Calculated properties

## Ni4Ir [I4/m]
r2SCAN meta-GGA results
nickel site moment: 0.82 μB
iridium site moment: 0.78 μB

## Zr2CrPt [P4/mmm]
r2SCAN meta-GGA results
zirconium site moment: -0.25 μB
chromium site moment: 1.45 μB

## Ba2ZnGeN [P21/m]
r²SCAN+rVV10 results
germanium site moment: 0.09 μB
nitrogen site moment: 0.05 μB

## elpasolite Cs2KYbF6
r2SCAN meta-GGA results
ytterbium site moment: 0.96 μB

## Fe2Rh6B [Fm-3m]
r2SCAN meta-GGA results
iron site moment: 3.56 μB
rhodium site moment: 0.36 μB

## KNiBr4 [P-1]
r²SCAN+U+rVV10 results
nickel site moment: 1.45 μB

## LiGdPt4 [F-43m]
r2SCAN meta-GGA results
gadolinium site moment: 7.07 μB

## Ca2MgIr3 [P63/mmc]
r2SCAN meta-GGA results
iridium site moment: 0.17 μB

## LiCdZn2F8 [C2/m]
r2SCAN meta-GGA results
cadmium site moment: 0.06 μB
zinc site moment: 0.14 μB

## Sc5GaSb2 [I4/mcm]
r2SCAN meta-GGA results
gallium site moment: -0.06 μB
antimony site moment: -0.05 μB

## HfNi4Ru [F-43m]
r2SCAN meta-GGA results
hafnium site moment: -0.16 μB
nickel site moment: 0.55 μB
ruthenium site moment: 1.01 μB

## NaTlNpCl5 [C2/c]
r²SCAN+rVV10 results
neptunium site moment: 3.68 μB